Q: What does DFT (r2SCAN) give for neutral V_Mg (next to 4 Ag and 10 Mg) in Mg6Ag2Ga (space group No. 164) (36-atom host supercell)?
A: The electronic density of states near the Fermi level (within about 0.4 eV) is 0.297 states/eV per atom.

Task: estimate the DFT (r2SCAN) result for La2AgSi2 (space group No. 127).
Answer: electronic density of states near the Fermi level (within about 0.4 eV) 0.537 states/eV per atom

Task: estimate the mBEEF result for SrCu2Si2 (space group No. 139).
Answer: electronic density of states near the Fermi level (within about 0.4 eV) 0.323 states/eV per atom

Task: estimate the rVV10 result for neutral V_S (site 4 of 8) in Hf4ZrS8Te2 (space group No. 156) (45-atom host supercell).
Answer: electronic density of states near the Fermi level (within about 0.4 eV) 0.354 states/eV per atom

Q: What does DFT (PBEsol) give for Ti_Hf in ScHfZr6 (space group No. 38) (1 of 4 replaced)?
A: The electronic density of states near the Fermi level (within about 0.4 eV) is 1.024 states/eV per atom.

Q: What does hybrid DFT (HSE06) give for neutral V_Mg (next to 7 Ag and 7 Mg) in Mg4Ag3 (space group No. 148) (28-atom host supercell)?
A: The electronic density of states near the Fermi level (within about 0.4 eV) is 0.282 states/eV per atom.

Q: What does DFT (PBEsol) give for neutral Pt_Si (next to 2 Mo, 4 Pt and 2 Si) in MoPt2Si3 (space group No. 26) (24-atom host supercell)?
A: The electronic density of states near the Fermi level (within about 0.4 eV) is 0.366 states/eV per atom.

Q: What does DFT (r2SCAN) give for Ga_Pt in CoPt3 (space group No. 221) (Ga doping level: 4.17%)?
A: The electronic density of states near the Fermi level (within about 0.4 eV) is 0.731 states/eV per atom, the spin polarisation of the electronic states near the Fermi level is -23.87 %, the net μ_spin per cell is 23.29 μ_B and the largest on-site spin moment is 2.233 μ_B.

Q: What does optB88-vdW give for neutral V_Pt (site 4 of 5) in Y2Pt8P (space group No. 8) (33-atom host supercell)?
A: The electronic density of states near the Fermi level (within about 0.4 eV) is 0.476 states/eV per atom.

Task: estimate the rev-vdW-DF2 result for Au_Pd in CaMgPd2Si2 (space group No. 164) (1 of 18 replaced).
Answer: electronic density of states near the Fermi level (within about 0.4 eV) 0.403 states/eV per atom

Task: estimate the DFT (LDA) result for ordered Al0.5Ga0.5 (space group No. 166) (-1.5% biaxial epitaxial strain on (0001), i.e. {111} referred to the cubic parent cell) (remark: doubtful).
Answer: electronic density of states near the Fermi level (within about 0.4 eV) 0.385 states/eV per atom

Task: estimate the optB88-vdW result for Ba2Pd6AlB (space group No. 12).
Answer: electronic density of states near the Fermi level (within about 0.4 eV) 0.401 states/eV per atom

Q: What does DFT (r2SCAN) give for Sb_Cu in Pt2CuAl (space group No. 123) (1 of 8 replaced)?
A: The electronic density of states near the Fermi level (within about 0.4 eV) is 0.266 states/eV per atom.

Task: estimate the optB88-vdW result for neutral V_Pd (site 4 of 5) in ordered Zr0.5Ti0.5Pd7 (space group No. 123) (32-atom host supercell).
Answer: electronic density of states near the Fermi level (within about 0.4 eV) 0.939 states/eV per atom

Q: What does DFT (LDA) give for Al_Ga in D03 Fe3Ga (1 of 8 replaced)?
A: The electronic density of states near the Fermi level (within about 0.4 eV) is 1.098 states/eV per atom, the spin polarisation of the electronic states near the Fermi level is -5.47 %, the net μ_spin per cell is 43.86 μ_B and the largest on-site spin moment is 2.317 μ_B.

Task: estimate the BEEF-vdW result for neutral Cu_Ag (site 2 of 4) in Ag7Cu2 (space group No. 12) (36-atom host supercell).
Answer: electronic density of states near the Fermi level (within about 0.4 eV) 0.278 states/eV per atom

Task: estimate the MS-PBEl result for Pb_Mg in MgSc4Ag2Zn (space group No. 166) (1 of 4 replaced).
Answer: electronic density of states near the Fermi level (within about 0.4 eV) 0.849 states/eV per atom

Task: estimate the r2SCAN+rVV10 result for In5GaN4As2 (space group P1).
Answer: electronic density of states near the Fermi level (within about 0.4 eV) 0.064 states/eV per atom

Task: estimate the DFT (LDA) result for Y6SbP2Se3 (space group No. 2).
Answer: electronic density of states near the Fermi level (within about 0.4 eV) 0.336 states/eV per atom

Task: estimate the DFT (PBEsol) result for a neutral Sn vacancy in NiAlSn (space group F-43m) (24-atom cell).
Answer: electronic density of states near the Fermi level (within about 0.4 eV) 0.403 states/eV per atom

Task: estimate the HSEsol result for ordered CaMg0.5Zn1.5 (space group No. 166).
Answer: electronic density of states near the Fermi level (within about 0.4 eV) 0.482 states/eV per atom

Q: What does DFT (PBEsol) give for neutral V_Cr in CrAu5 (space group No. 65) (24-atom host supercell)?
A: The electronic density of states near the Fermi level (within about 0.4 eV) is 0.408 states/eV per atom, the spin polarisation of the electronic states near the Fermi level is 6.19 %, the net μ_spin per cell is 4.484 μ_B and the largest on-site spin moment is 3.686 μ_B.

Task: estimate the EV93 result for W2MoAl (space group P42/mmc).
Answer: electronic density of states near the Fermi level (within about 0.4 eV) 0.407 states/eV per atom

Q: What does DFT (PBEsol) give for Pd substituting for Cu (site 2 of 3) in AgCu5 (space group Cmmm) (1 in 30)?
A: The electronic density of states near the Fermi level (within about 0.4 eV) is 0.294 states/eV per atom.

Q: What does DFT (r2SCAN) give for Hf_Ta in TaMn2Ge (space group No. 123) (1 of 8 replaced)?
A: The electronic density of states near the Fermi level (within about 0.4 eV) is 0.451 states/eV per atom, the net μ_spin per cell is 8.791 μ_B and the largest on-site spin moment is 0.756 μ_B.

Task: estimate the r2SCAN+D3(BJ) result for Hf2Zr2Se5Te3 (space group P3m1).
Answer: electronic density of states near the Fermi level (within about 0.4 eV) 0.187 states/eV per atom

Task: estimate the rev-vdW-DF2 result for Ta4Nb2Mo (space group No. 65).
Answer: electronic density of states near the Fermi level (within about 0.4 eV) 0.969 states/eV per atom

Q: What does HISS+SOC give for Ta4Al2CN (space group No. 164)?
A: The electronic density of states near the Fermi level (within about 0.4 eV) is 0.244 states/eV per atom.

Q: What does HSEsol give for Al_Ge in Ti5Ge3 (space group No. 193) (1 of 12 replaced)?
A: The electronic density of states near the Fermi level (within about 0.4 eV) is 0.418 states/eV per atom.

Task: estimate the WC result for A15 Mo3Pt (space group Pm-3n).
Answer: electronic density of states near the Fermi level (within about 0.4 eV) 0.975 states/eV per atom

Task: estimate the hybrid DFT (HSE06) result for Hg_Al in Rh2CuAl (space group No. 123) (1 of 8 replaced).
Answer: electronic density of states near the Fermi level (within about 0.4 eV) 0.598 states/eV per atom

Task: estimate the r2SCAN+SOC result for Si_Ga in Ca3Cu7Ga2 (space group No. 12) (1 of 6 replaced).
Answer: electronic density of states near the Fermi level (within about 0.4 eV) 0.444 states/eV per atom